Rh2P2SeS in #4
functional: r²SCAN
optical transition energy (median): 3.483 eV
mixing enthalpy with respect to P213 RhPSe and P213 RhPS: 14.19 meV/atom

potassium thallium silver hydride (K2TlAgH4) in #44
functional: HSE06+BSE
optical transition energy (median): 3.093 eV

indium hafnium tin oxide (In4HfSn2O12) in #1
functional: MVS
optical transition energy (median): 9.669 eV

BaGa2B2O7 in #155
functional: HSE06
optical transition energy (median): 13.03 eV

Y2Ag2ZrTiS8 in #12
functional: MS0
optical transition energy (median): 4.046 eV

YGe2TaO8 in I-4m2
functional: TM
optical transition energy (median): 8.356 eV

Bi4SiGeO10 in Cm
functional: HSE06
optical transition energy (median): 8.258 eV

BaAl4O7 in Pmn21, Ga substituting for Al (site 2 of 2), 12.5% Ga
functional: HLE17
optical transition energy (median): 12.67 eV